Relaxed structures from a DFT study of interstitial O at the Si core of the basal 30° Shockley partial in SiC (P63mc)

They can include metastable forms and reference structures, such as a clean host or a free molecule. Learned potentials proposed many of the starting structures, and made any amorphous part.

The defect in the dipole's cell (C448OSi448, charge +2), relaxed in r2SCAN:
897
Lattice="19.1785 -20.1684 -0.681 18.2296 20.1684 0.7312 0 0 12.3107" pbc="T T T"
C 20.71 -0.313 0.033
Si 11.869 0.265 0.049
Si 17.147 0.312 0.042
Si 20.813 -2.203 0.146
C 15.399 -0.33 0.094
C 17.269 -17.957 0.179
Si 20.838 -17.332 0.189
C 20.888 -15.442 0.244
Si 19.103 -4.73 0.235
C 19.052 -2.834 0.167
C 24.422 -2.811 0.196
Si 15.491 -2.219 0.198
Si 26.19 -2.149 0.188
C 15.551 -15.434 0.277
Si 19.117 -14.808 0.254
C 19.141 -12.913 0.288
C 24.502 -12.927 0.313
Si 15.588 -12.285 0.322
Si 20.927 -12.29 0.29
C 15.592 -10.403 0.324
C 20.932 -10.398 0.303
Si 17.37 -9.771 0.302
Si 22.714 -9.766 0.325
C 17.362 -7.879 0.287
C 22.705 -7.863 0.321
Si 15.582 -7.26 0.301
Si 20.917 -7.247 0.288
C 15.563 -5.375 0.275
C 20.896 -5.354 0.25
Si 13.782 -4.755 0.314
Si 24.467 -4.707 0.286
C 13.743 -2.863 0.279
Si 10.25 -2.318 0.338
C 13.805 -12.904 0.361
C 10.257 -10.393 0.428
C 26.288 -10.405 0.385
Si 12.037 -9.772 0.376
Si 28.071 -9.773 0.449
C 12.033 -7.893 0.357
Si 10.253 -7.284 0.418
Si 26.284 -7.219 0.395
C 10.249 -5.414 0.422
C 26.279 -5.301 0.364
C 28.067 -7.855 0.473
Si 8.479 -4.784 0.496
Si 29.892 -4.698 0.535
C 8.486 -2.907 0.535
C 31.668 -5.344 0.588
C 29.928 -2.782 0.586
Si 4.998 -2.221 0.648
Si 8.667 0.247 0.592
C 3.218 -2.845 0.661
Si 31.748 -2.191 0.672
C 5.072 -0.328 0.746
C 31.848 -0.293 0.81
Si 3.325 0.312 0.772
Si 35.422 0.323 0.819
Si 30.108 0.356 0.901
C 3.425 2.202 0.869
Si 7.051 2.786 0.936
Si 33.745 2.849 0.947
C 8.848 2.114 0.989
C 30.192 2.239 1.013
C 7.091 4.684 0.995
Si 5.305 5.337 0.962
Si 7.113 7.857 1.04
Si 28.466 2.928 1.14
Si 10.698 5.295 1.122
Si 32.022 5.38 1.062
C 10.691 7.211 1.123
O 27.499 0.44 1.186
C 28.476 4.793 1.162
Si 26.704 5.418 1.245
C 26.707 7.292 1.235
Si 12.473 7.851 1.206
Si 28.485 7.908 1.173
C 12.465 9.754 1.214
Si 24.925 10.402 1.23
C 24.928 12.28 1.224
Si 12.472 12.921 1.243
C 25.03 2.251 1.326
C 12.498 4.683 1.26
C 23.188 4.749 1.331
Si 16.076 5.35 1.331
Si 21.404 5.374 1.35
C 16.053 7.246 1.285
C 21.386 7.263 1.314
Si 17.827 7.877 1.306
Si 23.152 7.9 1.289
C 17.818 9.766 1.293
C 23.15 9.776 1.268
Si 14.248 10.389 1.26
Si 19.596 10.4 1.293
C 14.251 12.293 1.278
C 19.603 12.293 1.299
Si 17.827 12.915 1.306
Si 23.158 12.91 1.27
C 17.851 14.806 1.334
C 23.173 14.792 1.299
Si 16.081 15.437 1.33
Si 21.41 15.431 1.334
Si 25.147 0.358 1.436
C 14.342 2.189 1.427
C 19.711 2.215 1.441
Si 12.524 2.785 1.356
Si 17.917 2.838 1.436
Si 23.235 2.864 1.385
C 17.867 4.726 1.364
C 16.128 17.335 1.386
Si 17.923 17.963 1.407
C 17.998 19.859 1.483
C 18.066 -0.322 1.588
C 23.393 -0.293 1.556
Si 14.452 0.298 1.606
Si 19.81 0.321 1.554
C 19.931 -17.959 1.712
Si 18.171 -17.327 1.728
C 16.396 -2.846 1.738
C 21.735 -2.82 1.706
Si 18.15 -2.21 1.695
Si 23.505 -2.185 1.704
C 12.665 -0.352 1.697
C 18.215 -15.439 1.786
Si 16.451 -14.802 1.816
Si 21.795 -14.815 1.793
C 21.819 -12.916 1.826
Si 18.254 -12.288 1.832
Si 23.608 -12.296 1.85
C 18.26 -10.401 1.839
Si 20.039 -9.769 1.839
C 14.694 -7.881 1.848
C 20.031 -7.872 1.828
Si 18.247 -7.253 1.82
C 18.226 -5.364 1.786
C 23.581 -5.339 1.827
Si 16.441 -4.739 1.797
Si 21.781 -4.721 1.782
C 27.196 -2.702 1.83
Si 12.828 -2.234 1.81
C 16.471 -12.912 1.851
Si 12.925 -12.272 1.911
C 12.927 -10.399 1.906
C 23.61 -10.397 1.87
Si 14.703 -9.769 1.866
Si 25.394 -9.765 1.914
C 25.388 -7.85 1.922
Si 12.913 -7.264 1.884
Si 23.596 -7.237 1.865
C 12.894 -5.379 1.869
Si 11.113 -4.757 1.945
Si 27.188 -4.654 1.908
Si 9.364 -9.773 1.976
C 9.362 -7.9 1.963
Si 7.589 -7.274 2.023
Si 28.965 -7.229 2.029
C 7.598 -5.401 2.045
C 28.973 -5.314 2.044
C 11.068 -2.832 1.952
Si 5.838 -4.749 2.104
Si 32.583 -4.726 2.149
Si 7.665 -2.259 2.116
Si 29.052 -2.157 2.146
C 5.875 -2.856 2.161
C 32.63 -2.823 2.208
Si 2.348 -2.209 2.21
C 7.826 -0.368 2.195
Si 34.435 -2.203 2.251
C 2.417 -0.314 2.287
C 34.523 -0.306 2.344
Si 0.667 0.319 2.306
Si 6.026 0.287 2.275
Si 32.776 0.332 2.373
C 6.125 2.174 2.442
Si 4.346 2.819 2.426
C 29.34 -0.3 2.511
C 32.848 2.22 2.48
Si 31.106 2.871 2.549
C 4.395 4.713 2.485
Si 9.781 2.726 2.619
C 9.792 4.645 2.625
C 31.125 4.752 2.606
Si 8.002 5.307 2.558
C 8.008 7.221 2.584
Si 27.693 0.537 2.733
Si 29.372 5.418 2.685
C 29.374 7.289 2.701
Si 9.793 7.846 2.652
C 9.787 9.755 2.678
Si 11.569 10.389 2.743
C 27.637 2.382 2.787
C 25.83 4.787 2.81
Si 13.395 5.328 2.801
C 13.376 7.231 2.76
C 24.044 7.281 2.826
Si 15.154 7.865 2.811
Si 20.492 7.887 2.849
Si 25.816 7.907 2.78
C 15.144 9.759 2.805
C 20.486 9.771 2.831
C 25.816 9.776 2.76
Si 16.925 10.394 2.828
Si 22.261 10.404 2.811
C 11.569 12.302 2.767
C 16.931 12.292 2.84
C 22.267 12.291 2.811
Si 15.153 12.913 2.826
Si 20.495 12.916 2.838
C 11.607 2.135 2.898
C 22.37 2.229 2.946
Si 25.858 2.921 2.851
C 15.192 4.713 2.87
C 20.531 4.735 2.901
Si 18.744 5.362 2.895
Si 24.052 5.401 2.853
C 18.722 7.255 2.853
C 15.177 14.809 2.854
C 20.515 14.802 2.867
Si 18.749 15.435 2.882
C 18.792 17.33 2.937
C 17.04 2.206 2.983
Si 15.238 2.824 2.955
Si 20.579 2.849 2.963
C 15.407 -0.334 3.138
C 20.723 -0.31 3.114
Si 17.151 0.311 3.098
Si 22.47 0.338 3.068
C 19.056 -2.832 3.248
Si 20.819 -2.201 3.225
C 26.061 -0.262 3.158
C 17.272 -17.957 3.258
Si 20.839 -17.333 3.264
C 20.889 -15.443 3.321
Si 19.118 -14.808 3.331
C 15.564 -5.375 3.349
C 20.897 -5.353 3.328
Si 19.104 -4.729 3.314
C 13.744 -2.867 3.336
C 24.448 -2.793 3.278
Si 15.492 -2.222 3.263
Si 26.232 -2.146 3.32
Si 11.792 0.255 3.297
C 15.554 -15.433 3.355
C 13.806 -12.901 3.439
C 19.141 -12.913 3.365
C 24.5 -12.924 3.39
Si 15.589 -12.284 3.398
Si 20.927 -12.29 3.367
C 15.593 -10.402 3.399
C 20.932 -10.398 3.38
Si 17.371 -9.77 3.379
Si 22.714 -9.767 3.403
C 12.033 -7.892 3.434
C 17.362 -7.879 3.363
C 22.706 -7.863 3.4
Si 15.583 -7.26 3.378
Si 20.917 -7.246 3.366
C 26.283 -5.3 3.439
Si 13.783 -4.757 3.386
Si 24.476 -4.7 3.362
C 10.258 -10.392 3.506
C 26.288 -10.405 3.462
Si 12.038 -9.771 3.451
Si 28.071 -9.774 3.526
Si 10.253 -7.284 3.486
Si 26.285 -7.22 3.469
C 10.248 -5.416 3.493
C 28.067 -7.857 3.55
Si 8.476 -4.789 3.584
Si 29.899 -4.718 3.616
C 8.474 -2.917 3.646
Si 10.229 -2.316 3.599
C 31.675 -5.354 3.666
C 3.219 -2.844 3.732
C 29.946 -2.822 3.678
Si 5 -2.221 3.717
Si 31.764 -2.199 3.76
C 5.082 -0.327 3.789
Si 3.33 0.312 3.829
Si 8.594 0.262 3.841
C 31.922 -0.302 3.926
Si 35.428 0.322 3.902
C 3.428 2.201 3.943
Si 30.218 0.36 3.977
Si 7.037 2.801 4.021
Si 33.751 2.85 4.025
Si 5.301 5.341 4.04
C 8.812 2.138 4.085
C 30.238 2.248 4.111
C 7.082 4.694 4.074
Si 32.026 5.383 4.139
Si 7.112 7.856 4.117
C 10.218 -0.507 4.161
Si 28.529 2.98 4.244
Si 10.7 5.295 4.196
C 10.691 7.211 4.199
C 12.504 4.688 4.331
C 28.497 4.823 4.261
Si 26.713 5.425 4.325
C 26.71 7.295 4.314
Si 12.473 7.85 4.282
Si 28.488 7.909 4.252
C 12.465 9.753 4.291
C 23.15 9.776 4.345
Si 14.249 10.387 4.337
Si 24.926 10.403 4.306
C 24.929 12.281 4.3
Si 12.475 12.916 4.32
Si 23.158 12.911 4.345
C 24.996 2.266 4.422
Si 12.536 2.795 4.427
C 17.866 4.725 4.441
C 23.183 4.756 4.41
Si 16.074 5.348 4.408
Si 21.4 5.378 4.427
C 16.052 7.245 4.362
C 21.385 7.266 4.391
Si 17.826 7.877 4.384
Si 23.152 7.9 4.365
C 17.818 9.765 4.37
Si 19.595 10.4 4.371
C 14.254 12.29 4.356
C 19.603 12.293 4.376
Si 17.828 12.914 4.383
C 17.852 14.805 4.412
C 23.174 14.792 4.372
Si 16.083 15.436 4.409
Si 21.41 15.432 4.409
C 14.358 2.191 4.498
C 19.708 2.215 4.516
Si 17.913 2.836 4.512
Si 23.213 2.877 4.466
C 16.13 17.334 4.466
Si 17.925 17.963 4.486
Si 19.802 0.322 4.628
Si 25.084 0.391 4.576
C 18.002 19.858 4.565
C 18.049 -0.319 4.665
C 23.376 -0.297 4.65
Si 14.536 0.298 4.667
C 19.936 -17.961 4.79
Si 18.176 -17.328 4.807
C 16.386 -2.842 4.816
C 21.74 -2.82 4.785
Si 18.144 -2.209 4.772
Si 23.508 -2.19 4.783
C 12.848 -0.367 4.753
C 18.218 -15.439 4.864
Si 16.454 -14.8 4.894
Si 21.792 -14.812 4.872
C 16.472 -12.91 4.929
C 21.817 -12.914 4.904
Si 18.255 -12.288 4.909
Si 23.607 -12.297 4.928
C 18.26 -10.401 4.917
C 23.61 -10.398 4.948
Si 14.71 -9.773 4.944
Si 20.039 -9.768 4.917
C 14.706 -7.892 4.926
C 20.03 -7.871 4.905
Si 18.246 -7.252 4.897
Si 23.597 -7.236 4.941
C 12.928 -5.418 4.946
C 18.223 -5.363 4.863
C 23.584 -5.334 4.902
Si 16.436 -4.737 4.874
Si 21.782 -4.72 4.86
C 27.201 -2.743 4.92
Si 12.873 -2.261 4.883
Si 12.929 -12.266 4.99
C 12.929 -10.394 4.984
Si 25.394 -9.766 4.991
C 9.365 -7.89 5.041
C 25.388 -7.85 4.998
Si 12.93 -7.284 4.962
Si 11.153 -4.836 5.019
Si 27.188 -4.681 4.988
C 11.168 -3.008 5.021
Si 9.366 -9.766 5.053
Si 7.588 -7.275 5.101
Si 28.966 -7.238 5.108
C 7.59 -5.405 5.125
C 28.974 -5.328 5.123
Si 5.828 -4.755 5.182
Si 32.586 -4.731 5.228
C 5.843 -2.87 5.241
Si 7.602 -2.251 5.198
Si 29.03 -2.193 5.189
C 32.638 -2.831 5.293
Si 2.356 -2.209 5.288
Si 34.441 -2.205 5.334
C 7.614 -0.358 5.295
C 2.438 -0.314 5.364
C 29.18 -0.275 5.43
C 34.54 -0.309 5.437
Si 0.679 0.317 5.385
Si 5.929 0.303 5.366
Si 32.805 0.334 5.462
C 6.101 2.188 5.523
Si 4.335 2.831 5.506
C 32.866 2.222 5.567
Si 31.133 2.884 5.631
C 4.388 4.72 5.563
Si 8.003 5.308 5.635
Si 9.8 2.739 5.687
C 9.798 4.652 5.702
C 31.136 4.76 5.69
C 8.009 7.221 5.662
Si 9.793 7.845 5.729
Si 27.623 0.544 5.778
C 27.606 2.341 5.792
Si 29.385 5.435 5.772
C 13.374 7.229 5.839
C 29.38 7.3 5.785
C 9.787 9.753 5.755
C 25.817 9.78 5.838
Si 11.57 10.387 5.821
C 11.57 12.298 5.845
C 10.244 -0.515 5.9
Si 25.826 2.941 5.923
C 25.829 4.795 5.887
Si 13.392 5.325 5.881
Si 24.047 5.406 5.931
C 18.721 7.256 5.93
C 24.045 7.284 5.904
Si 15.153 7.864 5.889
Si 20.491 7.888 5.927
Si 25.817 7.911 5.858
C 15.143 9.758 5.883
C 20.486 9.772 5.908
Si 16.925 10.393 5.906
Si 22.261 10.405 5.888
C 16.932 12.291 5.918
C 22.268 12.292 5.889
Si 15.154 12.911 5.904
Si 20.496 12.916 5.915
C 15.179 14.806 5.933
C 20.518 14.803 5.945
C 11.638 2.154 5.958
C 22.356 2.231 6.023
Si 15.233 2.823 6.035
Si 20.568 2.851 6.041
C 15.19 4.713 5.951
C 20.528 4.737 5.978
Si 18.742 5.363 5.972
Si 18.751 15.436 5.96
C 18.797 17.331 6.016
Si 22.449 0.342 6.149
C 17.035 2.206 6.063
C 15.395 -0.33 6.246
C 20.711 -0.311 6.188
C 26.068 -0.261 6.194
Si 11.868 0.265 6.204
Si 17.142 0.312 6.192
C 17.279 -17.956 6.339
Si 20.839 -17.332 6.345
C 19.054 -2.833 6.322
Si 20.816 -2.202 6.301
C 15.559 -15.431 6.435
C 20.888 -15.442 6.4
Si 19.118 -14.807 6.41
C 19.141 -12.913 6.443
Si 20.927 -12.29 6.445
C 17.362 -7.878 6.442
Si 20.917 -7.246 6.443
C 15.562 -5.375 6.43
C 20.897 -5.352 6.404
Si 19.103 -4.73 6.39
Si 24.475 -4.704 6.442
C 13.742 -2.863 6.433
C 24.45 -2.792 6.359
Si 15.49 -2.219 6.352
Si 26.235 -2.173 6.399
C 13.81 -12.898 6.518
C 24.502 -12.928 6.468
Si 15.591 -12.282 6.478
C 15.594 -10.401 6.48
C 20.932 -10.398 6.458
C 26.288 -10.406 6.539
Si 12.038 -9.769 6.531
Si 17.371 -9.77 6.457
Si 22.714 -9.766 6.48
C 12.033 -7.891 6.513
C 22.706 -7.862 6.476
Si 15.582 -7.259 6.456
Si 26.283 -7.226 6.548
C 26.28 -5.309 6.519
Si 13.781 -4.755 6.469
Si 10.249 -2.318 6.493
C 10.257 -10.387 6.583
Si 28.071 -9.776 6.605
C 28.066 -7.86 6.629
Si 10.253 -7.283 6.574
C 10.249 -5.413 6.578
C 31.67 -5.35 6.743
Si 8.479 -4.783 6.651
Si 29.893 -4.714 6.687
C 8.486 -2.906 6.69
C 29.93 -2.797 6.739
Si 8.667 0.247 6.747
C 3.219 -2.845 6.817
Si 4.999 -2.221 6.803
Si 31.752 -2.201 6.828
C 5.073 -0.328 6.901
Si 3.326 0.312 6.928
C 31.852 -0.296 6.965
Si 35.437 0.322 6.983
Si 30.14 0.385 7.02
C 3.426 2.202 7.025
C 8.848 2.114 7.144
Si 7.051 2.786 7.092
Si 33.76 2.854 7.107
C 7.09 4.684 7.15
Si 5.304 5.336 7.117
C 30.217 2.254 7.167
Si 32.033 5.388 7.22
Si 7.112 7.856 7.195
Si 28.509 2.958 7.303
C 28.484 4.805 7.321
Si 10.698 5.295 7.277
C 10.69 7.211 7.278
Si 28.488 7.917 7.329
C 12.498 4.683 7.415
Si 26.707 5.429 7.404
C 16.052 7.247 7.44
C 26.711 7.297 7.392
Si 12.473 7.85 7.361
Si 23.151 7.902 7.444
C 12.465 9.753 7.37
C 17.818 9.766 7.448
C 23.149 9.777 7.423
Si 14.249 10.387 7.415
Si 19.595 10.401 7.448
Si 24.925 10.403 7.384
C 14.252 12.291 7.433
C 24.929 12.281 7.379
Si 12.473 12.916 7.398
Si 23.158 12.911 7.425
C 24.99 2.271 7.489
Si 12.524 2.785 7.512
Si 23.2 2.88 7.542
C 17.864 4.727 7.518
C 23.18 4.758 7.486
Si 16.074 5.351 7.486
Si 21.396 5.38 7.505
C 21.383 7.267 7.469
Si 17.826 7.878 7.461
C 19.603 12.293 7.454
Si 17.828 12.914 7.461
C 17.853 14.804 7.49
C 23.173 14.792 7.455
Si 16.084 15.435 7.487
Si 21.41 15.431 7.489
C 16.133 17.332 7.546
Si 25.08 0.4 7.644
C 14.342 2.19 7.582
C 19.7 2.217 7.592
Si 17.91 2.839 7.589
Si 17.927 17.962 7.565
C 18.008 19.858 7.644
C 18.052 -0.323 7.736
C 23.37 -0.292 7.713
Si 19.79 0.322 7.7
Si 18.145 -2.211 7.848
Si 14.451 0.298 7.76
C 19.933 -17.959 7.87
Si 18.175 -17.326 7.888
C 18.218 -15.438 7.944
Si 21.795 -14.815 7.949
C 18.225 -5.365 7.94
Si 21.78 -4.721 7.938
C 16.393 -2.847 7.892
C 21.736 -2.819 7.861
Si 23.503 -2.188 7.863
C 12.664 -0.352 7.852
Si 16.454 -14.8 7.975
C 16.473 -12.911 8.008
C 21.819 -12.916 7.982
Si 18.256 -12.288 7.988
Si 23.607 -12.297 8.005
C 18.26 -10.401 7.995
C 23.609 -10.398 8.025
Si 14.704 -9.768 8.022
Si 20.04 -9.768 7.994
C 14.695 -7.88 8.003
C 20.031 -7.872 7.982
Si 12.914 -7.263 8.04
Si 18.247 -7.253 7.974
Si 23.596 -7.237 8.019
C 12.894 -5.379 8.024
C 23.582 -5.334 7.98
Si 16.439 -4.739 7.951
C 27.193 -2.744 7.995
Si 12.828 -2.234 7.965
Si 12.929 -12.267 8.067
C 12.928 -10.396 8.061
Si 9.364 -9.77 8.132
Si 25.393 -9.767 8.069
C 9.362 -7.898 8.118
C 25.387 -7.853 8.077
Si 11.113 -4.757 8.1
Si 27.185 -4.685 8.067
C 11.067 -2.832 8.107
Si 7.589 -7.274 8.178
Si 28.966 -7.236 8.185
C 7.598 -5.4 8.2
C 28.973 -5.322 8.198
Si 5.838 -4.749 8.259
Si 32.583 -4.728 8.304
C 5.876 -2.856 8.317
Si 7.665 -2.259 8.272
Si 29.019 -2.191 8.265
C 32.629 -2.824 8.364
Si 2.35 -2.209 8.367
Si 34.435 -2.204 8.407
C 7.827 -0.368 8.35
C 2.42 -0.314 8.445
Si 6.026 0.287 8.431
C 29.152 -0.271 8.483
C 34.516 -0.306 8.501
Si 0.672 0.319 8.466
Si 32.771 0.337 8.526
C 6.126 2.174 8.598
C 32.852 2.223 8.635
Si 4.346 2.819 8.582
C 4.395 4.712 8.64
Si 31.118 2.883 8.707
Si 8.002 5.307 8.713
C 8.008 7.22 8.739
C 27.592 2.343 8.848
Si 9.781 2.726 8.775
C 9.792 4.645 8.78
C 31.13 4.759 8.76
Si 29.38 5.433 8.842
Si 9.793 7.845 8.807
C 9.787 9.753 8.834
Si 27.599 0.548 8.867
C 13.376 7.231 8.916
C 29.378 7.299 8.854
Si 25.815 7.911 8.936
C 25.815 9.779 8.915
Si 11.57 10.387 8.899
C 11.569 12.299 8.923
Si 25.813 2.941 9.002
C 15.192 4.714 9.026
C 25.824 4.796 8.962
Si 13.395 5.328 8.956
Si 24.043 5.408 9.009
C 18.72 7.257 9.008
C 24.043 7.285 8.981
Si 15.153 7.865 8.967
Si 20.49 7.889 9.005
C 15.144 9.76 8.961
C 20.485 9.772 8.986
Si 16.925 10.394 8.984
Si 22.26 10.405 8.966
C 16.931 12.292 8.995
C 22.267 12.291 8.967
Si 15.153 12.913 8.982
Si 20.495 12.916 8.994
C 15.176 14.808 9.01
C 20.516 14.802 9.023
Si 18.75 15.435 9.039
C 11.608 2.135 9.054
C 17.038 2.206 9.139
C 22.343 2.233 9.095
Si 15.237 2.824 9.111
Si 20.561 2.853 9.117
C 20.524 4.739 9.055
Si 18.739 5.364 9.05
C 18.794 17.329 9.095
C 26.037 -0.262 9.221
Si 22.411 0.341 9.212
C 15.404 -0.335 9.293
C 20.683 -0.314 9.251
Si 17.147 0.311 9.252
C 17.269 -17.956 9.415
Si 20.841 -17.332 9.421
C 19.048 -2.836 9.4
C 24.442 -2.792 9.436
Si 15.49 -2.223 9.418
Si 20.806 -2.203 9.377
C 15.553 -15.433 9.511
C 20.889 -15.442 9.478
Si 19.118 -14.807 9.488
C 19.142 -12.913 9.521
C 24.5 -12.924 9.546
Si 20.928 -12.29 9.523
C 20.932 -10.398 9.536
Si 17.371 -9.771 9.535
C 17.362 -7.879 9.518
Si 15.583 -7.26 9.533
Si 20.917 -7.248 9.52
C 15.563 -5.376 9.505
C 20.895 -5.355 9.481
Si 13.782 -4.757 9.542
Si 19.101 -4.731 9.468
Si 24.472 -4.704 9.521
C 13.743 -2.867 9.491
Si 26.224 -2.167 9.475
Si 11.793 0.255 9.453
C 13.806 -12.902 9.595
Si 15.589 -12.284 9.554
C 15.593 -10.403 9.555
C 26.288 -10.405 9.618
Si 12.037 -9.771 9.607
Si 22.714 -9.767 9.557
C 12.033 -7.892 9.59
C 22.705 -7.864 9.553
Si 10.253 -7.284 9.642
Si 26.283 -7.226 9.627
C 10.248 -5.416 9.648
C 26.278 -5.31 9.596
C 10.257 -10.39 9.661
Si 28.071 -9.774 9.683
C 28.067 -7.857 9.707
Si 8.476 -4.789 9.74
C 31.669 -5.347 9.82
Si 29.892 -4.708 9.765
C 8.474 -2.917 9.801
C 29.925 -2.794 9.812
Si 10.229 -2.316 9.754
C 3.22 -2.844 9.889
Si 5 -2.221 9.873
Si 31.745 -2.196 9.903
C 5.083 -0.327 9.945
C 31.844 -0.293 10.034
Si 3.331 0.312 9.985
Si 8.594 0.262 9.996
Si 35.421 0.323 10.057
Si 30.127 0.382 10.106
C 3.429 2.202 10.1
C 8.813 2.138 10.241
C 30.204 2.258 10.233
Si 7.037 2.801 10.177
Si 33.748 2.851 10.184
C 7.083 4.694 10.229
Si 5.301 5.341 10.196
C 10.219 -0.507 10.317
Si 32.024 5.383 10.298
Si 7.112 7.856 10.273
Si 28.492 2.978 10.369
C 28.485 4.822 10.382
Si 10.7 5.295 10.352
C 10.691 7.211 10.355
Si 12.473 7.85 10.438
Si 28.487 7.911 10.407
C 12.465 9.753 10.447
C 24.968 2.259 10.548
C 12.504 4.688 10.486
Si 26.706 5.431 10.48
C 16.052 7.246 10.518
C 21.382 7.268 10.546
C 26.708 7.299 10.468
Si 17.826 7.877 10.54
Si 23.15 7.902 10.522
C 17.817 9.766 10.526
C 23.149 9.778 10.5
Si 14.248 10.388 10.493
Si 19.595 10.4 10.527
Si 24.925 10.403 10.462
C 14.252 12.292 10.511
C 19.603 12.293 10.532
C 24.929 12.282 10.456
Si 12.472 12.919 10.476
Si 17.827 12.915 10.539
Si 23.158 12.911 10.501
C 23.174 14.792 10.528
Si 12.537 2.795 10.583
Si 23.198 2.878 10.614
C 17.865 4.725 10.598
C 23.175 4.759 10.562
Si 16.074 5.349 10.565
Si 21.395 5.38 10.582
C 17.851 14.805 10.568
Si 16.082 15.437 10.564
Si 21.41 15.432 10.565
C 16.129 17.335 10.621
Si 17.924 17.963 10.642
C 23.293 -0.298 10.745
Si 24.992 0.367 10.663
C 14.359 2.191 10.655
C 19.705 2.215 10.675
Si 17.912 2.836 10.67
C 17.997 19.859 10.721
C 18.044 -0.321 10.821
Si 14.537 0.298 10.824
Si 19.794 0.321 10.784
C 19.934 -17.96 10.946
C 21.724 -2.827 10.935
Si 18.141 -2.21 10.927
Si 23.485 -2.185 10.934
C 12.849 -0.367 10.91
Si 18.173 -17.328 10.963
C 18.216 -15.439 11.02
Si 21.792 -14.811 11.028
C 18.222 -5.364 11.019
Si 16.435 -4.738 11.03
Si 21.777 -4.723 11.014
C 16.384 -2.843 10.971
Si 12.874 -2.261 11.039
Si 16.451 -14.801 11.051
C 16.471 -12.911 11.085
C 21.818 -12.914 11.06
Si 12.924 -12.272 11.145
Si 18.254 -12.288 11.065
Si 23.607 -12.296 11.083
C 12.927 -10.398 11.139
C 18.259 -10.401 11.073
C 23.61 -10.398 11.103
Si 14.708 -9.775 11.1
Si 20.039 -9.769 11.072
Si 25.393 -9.766 11.148
C 14.705 -7.894 11.081
C 20.03 -7.872 11.061
Si 12.93 -7.284 11.118
Si 18.245 -7.253 11.052
Si 23.595 -7.238 11.096
C 12.928 -5.419 11.102
C 23.579 -5.339 11.056
Si 27.187 -4.68 11.142
C 27.198 -2.752 11.059
Si 9.365 -9.768 11.209
C 9.365 -7.891 11.196
C 25.387 -7.851 11.156
Si 11.154 -4.837 11.174
C 11.168 -3.008 11.177
Si 7.588 -7.276 11.257
Si 28.967 -7.232 11.263
C 7.59 -5.405 11.281
C 28.975 -5.319 11.276
Si 5.829 -4.755 11.338
Si 29.019 -2.168 11.344
Si 32.581 -4.724 11.381
C 5.843 -2.87 11.396
C 32.626 -2.822 11.439
Si 7.602 -2.251 11.354
Si 2.356 -2.209 11.443
Si 34.431 -2.202 11.484
C 7.615 -0.358 11.45
C 2.436 -0.313 11.519
C 29.157 -0.266 11.55
Si 0.676 0.318 11.539
Si 5.929 0.303 11.522
C 34.509 -0.305 11.576
Si 32.76 0.336 11.606
C 6.102 2.188 11.678
C 32.841 2.221 11.713
Si 4.336 2.831 11.662
C 4.389 4.72 11.718
Si 9.8 2.739 11.843
Si 31.098 2.871 11.787
C 31.122 4.751 11.84
Si 8.004 5.308 11.79
C 8.009 7.221 11.817
Si 27.53 0.533 11.93
C 27.588 2.381 11.861
C 9.798 4.652 11.857
Si 29.369 5.418 11.922
C 29.374 7.29 11.935
Si 9.794 7.845 11.885
C 9.788 9.754 11.911
Si 25.83 2.935 12.048
C 25.818 4.797 12.034
Si 13.393 5.325 12.037
C 13.375 7.229 11.995
Si 15.153 7.865 12.045
Si 25.814 7.91 12.014
C 15.143 9.759 12.039
C 25.816 9.779 11.993
Si 11.57 10.389 11.977
Si 22.261 10.406 12.045
C 11.57 12.3 12.001
C 22.268 12.292 12.044
C 10.245 -0.515 12.056
C 25.863 -0.329 12.095
C 11.639 2.154 12.113
C 15.191 4.713 12.107
C 20.529 4.736 12.134
Si 18.743 5.362 12.128
Si 24.045 5.406 12.085
C 18.722 7.256 12.086
C 24.041 7.285 12.058
Si 20.492 7.887 12.083
C 20.486 9.771 12.065
Si 16.924 10.394 12.062
C 16.93 12.292 12.073
Si 15.152 12.914 12.059
Si 20.495 12.916 12.071
C 15.175 14.809 12.087
C 20.517 14.803 12.1
Si 18.751 15.436 12.116
C 17.038 2.206 12.221
C 22.364 2.23 12.181
Si 15.235 2.823 12.191
Si 20.575 2.849 12.199
C 18.796 17.331 12.171
Si 22.452 0.337 12.3
